DFT results

- Zn4Te2SeS (P-42m): DFT (LDA) (remark: doubtful: it includes the strain energy of another functional's geometry) energy of mixing ΔE_mix (reference states: Zn4Te3Se and Zn4SeS3, both in space group P-43m) 31.69 meV/atom